[r2SCAN] baddeleyite-type HfO₂, complex of a C-for-O substitution and an Y-for-Hf substitution (remark: C_O–Y_Hf(+5) has rearranged away from the named sites; C_O–Y_Hf(+5) may not be converged): metastable (+5/+4) charge transition level above the VBM = 2.02 eV